| Crystal | Symmetry | Case | Method | Result | experiment |
|---|---|---|---|---|---|
| K3Na6SbAs2O12 | I222, #23 | - | HSE | density 3.152 g/cm³; mean distance to the nearest neighbour 2.022 Å; lattice constant a 5.763 Å; lattice constant b 7.596 Å; lattice constant c 17.30 Å; mean distance from the K site to its first shell of neighbours 2.887 Å | - |
| FePO | P21/c, #14 | - | r²SCAN | density 5.198 g/cm³; mean distance to the nearest neighbour 1.801 Å; lattice constant a 5.179 Å; lattice constant b 5.076 Å; lattice constant c 5.123 Å; β of the conventional cell 102.7 ° | - |
| MnGe2 | P4/mmm, #123 | ferromagnetic (100) planes stacked antiferromagnetically | GGA-PBEsol | density 7.688 g/cm³; mean distance to the nearest neighbour 2.468 Å | - |
| WZn7 | Fm-3m, #225 | - | GGA-PBEsol | density 9.438 g/cm³; mean distance to the nearest neighbour 2.712 Å; lattice constant a 7.671 Å; mean distance from the W site to its 12 nearest neighbours 2.712 Å | - |
| In4GaAs4P | R3m, #160 | - | r²SCAN | density 5.320 g/cm³; mean distance to the nearest neighbour 2.569 Å; lattice constant a 4.231 Å; lattice constant c 51.93 Å; mean distance from the P site to its 4 nearest neighbours 2.539 Å | - |
| B5AlSb3As3 | P3m1, #156 | - | GGA-PBEsol | density 5.483 g/cm³; mean distance to the nearest neighbour 2.172 Å; lattice constant a 3.545 Å; lattice constant c 18.68 Å; mean distance from the B site to its 4 nearest neighbours 2.166 Å | - |
| C6H6INO | P21, #4 | - | rVV10 | density 2.298 g/cm³; mean distance to the nearest neighbour 1.204 Å; lattice constant b 9.007 Å; lattice constant c 9.221 Å; β of the conventional cell 90.00 °; mean distance from the I site to its first shell of neighbours 2.124 Å | - |
| TaPbC2 | P3m1, #156 | - | r2SCAN+rVV10 | density 10.22 g/cm³; mean distance to the nearest neighbour 2.049 Å; lattice constant a 3.447 Å; lattice constant c 26.03 Å; mean distance from the Ta site to its first shell of neighbours 2.083 Å | - |
| ZnGaAlSe4 | I-4, #82 | - | r²SCAN | density 4.681 g/cm³; mean distance to the nearest neighbour 2.414 Å; lattice constant a 5.569 Å; lattice constant c 10.93 Å; mean distance from the Se site to its 3 nearest neighbours 2.430 Å | - |
| silver indium diselenide | P42/m, #84 | - | HSE | density 4.141 g/cm³; mean distance to the nearest neighbour 2.523 Å; lattice constant a 6.658 Å; lattice constant c 6.886 Å; mean distance from the In site to its 4 nearest neighbours 2.619 Å | AgInSe2 (chalcopyrite, I-42d): density = 5.81 g/cm³ (X-ray) |
| PtHg4Cu3 | Pmmm, #47 | - | r²SCAN | density 14.84 g/cm³; mean distance to the nearest neighbour 2.773 Å; lattice constant a 3.538 Å; lattice constant b 4.321 Å; lattice constant c 8.693 Å; mean distance from the Hg site to its 12 nearest neighbours 2.887 Å | - |
| cesium hexachlorostannate(IV) | I4/mmm, #139 | initial structure: P21/c | r²SCAN | density 3.469 g/cm³; mean distance to the nearest neighbour 2.731 Å; lattice constant a 7.395 Å; lattice constant c 10.46 Å; shortest distance from Sn to another atom 2.454 Å | - |
| NbNi2 | Fd-3m, #227 | (001) in-plane biaxial strain of +1.6% | r²SCAN | density 9.030 g/cm³; mean distance to the nearest neighbour 2.506 Å; shortest distance from Ni to its first shell of neighbours 2.379 Å; longest distance from Ni to its first shell of neighbours 2.418 Å; strain normal to the (001) plane -1.698 % | - |
| InGa2S3 | C2/m | - | r2SCAN+D3(BJ) | density 4.181 g/cm³; mean distance to the nearest neighbour 2.368 Å; lattice constant a 16.22 Å; lattice constant b 3.659 Å; lattice constant c 9.665 Å; β of the conventional cell 103.9 ° | - |
| CaPbZn2O2S2 | P3m1, #156 | - | rev-vdW-DF2 | density 5.350 g/cm³; mean distance to the nearest neighbour 2.145 Å; lattice constant a 3.788 Å; lattice constant c 11.85 Å; mean distance from the Ca site to its 3 nearest neighbours 2.280 Å | - |
| Ni6IrPt | P4/mmm, #123 | - | r²SCAN | density 13.04 g/cm³; mean distance to the nearest neighbour 2.542 Å; lattice constant a 3.615 Å; lattice constant c 7.207 Å; mean distance from the Ni site to its 12 nearest neighbours 2.554 Å | - |